Calculated properties

compound, symmetry, system, method, volume [Å³/atom]
ordered Mg₀.₅Cd₀.₅Cu₂SiSe₄, Pm, -, CHGNet 0.3.0 (machine-learned potential), 23
TiVSiGe, Pm, (010)-plane biaxial strain: -0.8%, PET-MAD-S 1.6 (machine-learned potential), 14